Simulation summary

PBEsol on HSE06 geometries predicts that a complex of a Cl-for-O substitution and a Sc-for-Zr substitution in monoclinic ZrO2 (charge -1, spin 1/2, on the O site with 3 Zr at a mean 2.09 Å, about C1 symmetry, nucleus: Cl with 1 Sc at 2.40 Å, 2 Zr at 2.44 to 2.56 Å and 3 O at 2.69 to 2.74 Å, part of the defect, 2.44 Å from the atom with the most spin) has a CQ(³⁵Cl) of 9.75 MHz and a spin density integrated over the atom's Voronoi cell of 0.012 electrons.